- titanium monosilicide [Pnma], Co in solid solution, rich limits set by the pure elements or spontaneous vacancies, ignoring other compounds: RPBE on r²SCAN geometries (remark: the same calculation in r2SCAN missed its lab check) equilibrium activation energy of diffusion by Ti vacancies, from its most stable site (Ti-rich) 8.40 eV, equilibrium activation energy of diffusion by Si vacancies, from its most stable site (Ti-rich) 3.45 eV, equilibrium activation energy of diffusion by Ti vacancies, from its most stable site (Si-rich) 4.24 eV, equilibrium activation energy of diffusion by Si vacancies, from its most stable site (Si-rich) 5.21 eV